DFT results

According to CCSD(T)//ωB97X-D3(BJ), the homogeneous gas-phase protolytic reaction between WOCl4 and CH3OH producing WO(CH3O)Cl3 and HCl (remark: the same calculation in ωB97M-V missed its lab check on transition metals' reaction enthalpies) has a reaction enthalpy at 298 K of -39.4 kJ/mol. According to ωB97M(2)//PBE0-D3(BJ), the gas-phase reaction CH3CH2CH2CH2CH3 → CH3CH2CH2CHCH2 + H2 (remark: not checked against measurements) has a reaction enthalpy at 298 K of 132.7 kJ/mol.